Simulation summary

crystal	space group	system	theory	remark	result	experiment
Ta4MnNb5Ni2	C2/m	-	r²SCAN	-	density of states within about 0.4 eV of the Fermi level 0.997 states/eV per atom; energy of mixing from Ta2Nb3Ni and Ta2Mn3Ni in the R-3m structure 23.06 meV/atom	-
Pd8PtAs2	No. 12	-	HSE	-	density of states within about 0.4 eV of the Fermi level 0.463 states/eV per atom	-
V8W	I4/mmm	(101) surface, 8.5 Å film	r²SCAN	-	work function 3.90 eV	-
KRbH2I4	No. 97	-	GGA-PBEsol	-	hole mass (harmonic mean over directions) 0.731 m_e; shear modulus (Hill average) 5.26 GPa; Young's modulus (Hill average) 13.51 GPa; highest zone-centre vibration of the computed cell 942.7 cm⁻¹; energy of mixing from KHI2 and RbHI2 in the I4/mcm structure 2.020 meV/atom; Poisson's ratio (Hill average) 0.284	-
Cu7Ag	No. 65	Au incorporated on the Ag sublattice (Au(Ag)), 1-in-4 replacement	HSE	-	density of states within about 0.4 eV of the Fermi level 0.218 states/eV per atom	-
In7Ir2Ca	No. 139	neutral Ir vacancy defect (Vac(Ir)), relative to the pure elements, supercell of 30 atoms	r²SCAN	-	formation energy 0.77 eV	-
NbSe2I2	-	neutral Se vacancy defect (Vac(Se)) (site 1 of 2) in a sheet, 30-site supercell	HSE	-	computed widest gap near the Fermi level 2.104 eV; computed gap between filled and empty levels 2.104 eV	-
AlNaSe2	No. 122	Br incorporated on the Se sublattice (Br(Se)), 1-in-16 replacement	mTASK	-	net spin moment of the cell 0.996 μB; largest spin moment on one atom 0.150 μB	-
Y2Ni2Cu3	C2/m	(100) surface, 8.8 Å film	HISS	-	work function 2.97 eV	-
TaNb3Ru4	I4/mmm	-	r²SCAN	doubtful: the cell and its end members may not have kept one structure	energy of mixing from TaRu and NbRu in the P4/mmm structure 0.172 meV/atom	-
Pd2SnSe3	P-3	-	r²SCAN	-	density of states within about 0.4 eV of the Fermi level 0.488 states/eV per atom	-
Sn2Ge9Si	No. 8	Pb incorporated on the Sn sublattice (Pb(Sn)) (next to 4 Ge), 1-in-4 replacement	HSE	-	computed gap between filled and empty levels 0.062 eV	-
La3Ni4Ga2	C2/m	(010) surface, 8.4 Å film	r²SCAN	-	work function 3.26 eV	-
SnAlS2	No. 140	-	HSE	-	density of states within about 0.2 eV of the Fermi level 0.258 states/eV per atom	-
Sn2ZnMg3O8	No. 44	neutral native Sn interstitial (Sn(i)), relative to the pure elements, supercell of 28 atoms	GGA-PBEsol	-	formation energy 5.76 eV	-
CdPb3S4	No. 221	-	r²SCAN	-	density 7.112 g/cm³; mean distance to the nearest neighbour 2.930 Å; lattice constant a 5.861 Å; mean distance from Pb to its 6 nearest neighbours 2.930 Å	-
CdPb4S5	No. 71	(001) facet, film thickness 10.3 Å	HSE12s	doubtful: it includes the strain energy of another functional's geometry	surface energy 0.64 J/m²	-
Ag3Rb2CsAs2	No. 166	-	r²SCAN	-	formation energy -0.46 eV per atom	-
Pt4La4Sr	-	(100) surface slab, thickness ≈ 10 Å, indices referred to the ordered cell, Sc substituted for the outermost La	HISS	-	density of states within about 0.2 eV of the Fermi level 0.585 states/eV per atom	-
BaFeP	P4/nmm	(100) surface, 13.3 Å film	r²SCAN	-	density of states within about 0.2 eV of the Fermi level 0.790 states/eV per atom	-
face-centered cubic platinum	-	(311) facet, film thickness 5.9 Å	MACE-MPA-0 (machine-learned potential)	-	surface energy 1.97 J/m²	Pt (Fm-3m): mean surface energy = 2.28 J/m² (polycrystal)
chalcopyrite zinc tin antimonide	-	Fe incorporated on the Sn sublattice (Fe(Sn)), 1-in-8 replacement	GGA-PBEsol	-	substitution energy 1.71 eV	-
Zr6FeSn2	P-62m	neutral Sn interstitial, 27-atom cell	GGA-PBEsol	-	density of states within about 0.4 eV of the Fermi level 0.877 states/eV per atom	-
MoTa3AsP3	No. 38	neutral Ta vacancy defect (Vac(Ta)) (next to 2 As and 4 P), relative to the pure elements, supercell of 24 atoms	GGA-PBEsol	-	formation energy 3.72 eV	-